Calculated properties

Formula  Symmetry  Case  Method  Remark  Result
tetragonal Ni2HfSi2  #139  -  r²SCAN+rVV10  -  density of electronic states g(E) within roughly 0.4 eV on either side of the Fermi level 0.501 states/eV per atom
tetragonal W2B  #140  -  PBEsol  -  density of electronic states g(E) within roughly 0.4 eV on either side of the Fermi level 0.548 states/eV per atom
ZrN  P63/mmc  -  PBE  -  density of electronic states g(E) within roughly 0.4 eV on either side of the Fermi level 0.275 states/eV per atom
trigonal ZnCuO2  #156  neutral Cu-on-Zn antisite, calculated in a cell of 36 atoms  PBEsol  -  density of electronic states g(E) within roughly 0.4 eV on either side of the Fermi level 0.692 states/eV per atom
orthorhombic Mo3TaS8  #25  neutral missing Mo atom (site 3 of 3), calculated in a cell of 24 atoms  PBE+D3(BJ)  -  density of electronic states g(E) within roughly 0.4 eV on either side of the Fermi level 0.259 states/eV per atom
tetragonal NbTaHfC3  #107  Mo replacing Nb, substituted fraction x = 1/5  PBE  -  density of electronic states g(E) within roughly 0.4 eV on either side of the Fermi level 0.319 states/eV per atom
orthorhombic Ni3CoSi8  #65  -  PBEsol  -  density of electronic states g(E) within roughly 0.4 eV on either side of the Fermi level 0.215 states/eV per atom
VWN2  Imm2  -  LAK  -  density of electronic states g(E) within roughly 0.4 eV on either side of the Fermi level 0.476 states/eV per atom
MgSc7  P-6m2  neutral H interstitial, 24-atom cell  LDA  -  density of electronic states g(E) within roughly 0.4 eV on either side of the Fermi level 1.597 states/eV per atom
WNbSe4  -  nanosheet  r2SCAN  -  density of electronic states g(E) within roughly 0.4 eV on either side of the Fermi level 0.447 states/eV per atom
Ta3NbC2S4  -  sheet  rev-vdW-DF2  -  density of electronic states g(E) within roughly 0.4 eV on either side of the Fermi level 0.274 states/eV per atom
tetragonal ordered Mn2RuSi0.5Ge0.5  #115  -  PBEsol  doubtful  density of electronic states g(E) within roughly 0.4 eV on either side of the Fermi level 0.491 states/eV per atom; highest spin moment of any atom 2.599 μB; mixing enthalpy with respect to F-43m Mn2RuSi and F-43m Mn2RuGe 1.951 meV atom⁻¹
rock salt YSb  #225  neutral native Sb interstitial, calculated in a cell of 32 atoms  PBEsol  -  density of electronic states g(E) within roughly 0.4 eV on either side of the Fermi level 0.317 states/eV per atom
monoclinic Ni4ZrSrP4  #12  -  r2SCAN  -  density of electronic states g(E) within roughly 0.4 eV on either side of the Fermi level 0.343 states/eV per atom
cubic ordered Ta0.5Nb0.5Co3  #225  -  WC  -  density of electronic states g(E) within roughly 0.4 eV on either side of the Fermi level 1.077 states/eV per atom
orthorhombic VTiGe4  #22  -  rev-vdW-DF2  -  density of electronic states g(E) within roughly 0.4 eV on either side of the Fermi level 0.489 states/eV per atom
trigonal SnIn3Cu2Au2  #156  Ni replacing Au (next to 2 Cu, 3 In and 3 Sn), x_Ni = 12.5%  PBE  -  density of electronic states g(E) within roughly 0.4 eV on either side of the Fermi level 0.382 states/eV per atom
cubic ReO3  #221  vanadium replacing Re, substituted fraction x = 1/8  PBE  doubtful: the k-mesh, or the interpolation on it, may be too coarse  density of electronic states g(E) within roughly 0.4 eV on either side of the Fermi level 0.220 states/eV per atom
NiAs-type CrTe  #194  (11-20) facet, 8.2 Å slab  RPBE  -  density of electronic states g(E) within roughly 0.4 eV on either side of the Fermi level 0.474 states/eV per atom; near-E_F spin polarization 75.85 %; highest spin moment of any atom 3.741 μB
cubic GaMg2Li  #225  -  LDA  doubtful: the k-mesh, or the interpolation on it, may be too coarse  density of electronic states g(E) within roughly 0.4 eV on either side of the Fermi level 0.212 states/eV per atom
TaNb2Co8Al  Cm  -  PBE  -  density of electronic states g(E) within roughly 0.4 eV on either side of the Fermi level 0.727 states/eV per atom; mixing enthalpy with respect to C2/m Ta3Co8Al and C2/m Nb3Co8Al 0.212 meV atom⁻¹
orthorhombic AlV2B2  #65  -  LDA  -  density of electronic states g(E) within roughly 0.4 eV on either side of the Fermi level 0.920 states/eV per atom; highest spin moment of any atom 0.000 μB
orthorhombic AgAu2  #71  -  PBEsol  -  density of electronic states g(E) within roughly 0.4 eV on either side of the Fermi level 0.259 states/eV per atom
tetragonal Y2PBr3  #123  -  PBE  doubtful  density of electronic states g(E) within roughly 0.4 eV on either side of the Fermi level 0.254 states/eV per atom
tetragonal ordered Cs0.25K0.25Na0.5  #123  -  SCAN  -  density of electronic states g(E) within roughly 0.4 eV on either side of the Fermi level 0.641 states/eV per atom
orthorhombic WTaCN  #25  neutral N-on-C antisite, calculated in a cell of 32 atoms  PBEsol  -  density of electronic states g(E) within roughly 0.4 eV on either side of the Fermi level 0.084 states/eV per atom
monoclinic ordered Sn0.2Ge0.1Si0.7  #8  -  PBEsol  doubtful: it relaxed to a cell whose proportions differ from the given one's by over 8%  density of electronic states g(E) within roughly 0.4 eV on either side of the Fermi level 0.108 states/eV per atom
GaAl5N3As3  P3m1  -  r2SCAN  -  density of electronic states g(E) within roughly 0.4 eV on either side of the Fermi level 0.061 states/eV per atom
Sn2ZrTiS8  P2/m  -  rev-vdW-DF2  -  density of electronic states g(E) within roughly 0.4 eV on either side of the Fermi level 0.171 states/eV per atom
monoclinic IrTi3Si4  #6  Ga replacing Si (site 1 of 4), x_Ga = 6.25%  r2SCAN  -  density of electronic states g(E) within roughly 0.4 eV on either side of the Fermi level 0.513 states/eV per atom
Ge7Si  R3  Sb substituting for Ge (site 2 of 3), 1 in 28  PBEsol  -  density of electronic states g(E) within roughly 0.4 eV on either side of the Fermi level 0.246 states/eV per atom
L12 Pt3Ni  -  -  AM05  -  density of electronic states g(E) within roughly 0.4 eV on either side of the Fermi level 1.450 states/eV per atom; near-E_F spin polarization -28.22 %; highest spin moment of any atom 0.633 μB